Simulation summary

At the PBEsol ΔSCF on r2SCAN geometries level, a complex of a substitutional Hf impurity at the Al site and a substitutional Y impurity at the Al site in corundum (aluminum oxide) (charge +1, atom: Y with 9 O at 2.05 to 2.96 Å, part of the defect) (remark: such values missed their lab check, which had only other elements) shows an Y 3d XPS chemical shift vs. Y on the Al site (q = 0) of 0.51 eV.
According to HSE06 ΔSCF on r2SCAN geometries, a complex of a substitutional Sr impurity at the La site and a substitutional Y impurity at the La site in hexagonal lanthana [#164] (charge -1, atom: Y with 7 O at 2.22 to 2.76 Å, part of the defect) (remark: such values missed their lab check, which had only other elements) has an Y 3d XPS chemical shift vs. Y on the La site (q = 0) of -0.17 eV.